Calculated properties

[PBEsol] Cu2ZnGeTe4 (No. 121), Cu-site Mn, 1 in 8 (remark: doubtful: the moment doesn't fit the electron count, so bands are partly filled on this k-mesh): net spin moment of the cell = 4.379 μB, largest spin moment on one atom = 3.893 μB
[LDA] W3MoS6Se2 (No. 8), two-dimensional crystal, 2 layers (remark: doubtful): ionization potential = 5.79 eV
[PBE+D3] wurtzite AlP (P63mc), (10-10) surface, 6.6 Å film: calculated band gap = 1.82 eV [measured: bulk AlP (F-43m): band gap 2.45 eV (300 K)]
[PET-OMat-S (machine-learned potential)] SiGe7 (No. 156), Ge-site Al (site 5 of 7), 1 in 28: substitution energy = 0.28 eV